Computed values

- chlorine-terminated silicon (100) in the 2×1 reconstruction (one Cl at each end of every dimer), one impact of a neutral 50 eV Xe atom, incident along the surface normal, aim point 0.1 Å from the topmost Si, trajectory 0.75 Å from Cl (1.9 Å above the top) and 0.10 Å from a top Si, T = 0 K: r²SCAN molecular dynamics (remark: one trajectory, not a mean) largest depth attained by Xe along the inward normal from the uppermost host atom (negative above it) 1.76 Å, r_min(projectile–Cl) over the trajectory 1.90 Å, r_min(projectile–Si) over the trajectory 2.40 Å, peak recoil kinetic energy of any single Si atom in the slab 8.95 eV, peak recoil kinetic energy of any single Cl atom in the slab 23.48 eV